When Np2ONS [P3m1] is calculated with r2SCAN, the average QTAIM atomic volume of Np is 18.3 Å3, the average QTAIM atomic volume of O is 11.9 Å3, the average QTAIM atomic volume of N is 14.3 Å3 and the average QTAIM atomic volume of S is 24.5 Å3.